{"compound": "C4H10Co2Cs2O12P4", "space_group": "P21/c", "method": "r2SCAN+rVV10", "energy above hull (E_hull) [meV/atom]": 50, "cohesive energy [eV per atom]": 4.71, "density ρ [g/cm^3]": 3.06}
{"compound": "Mg2Mn3O7", "space_group": "P-1", "method": "r2SCAN+U", "Mn–O nearest-neighbor distance [angstrom]": 1.83, "Mg–O nearest-neighbor distance [angstrom]": 1.93}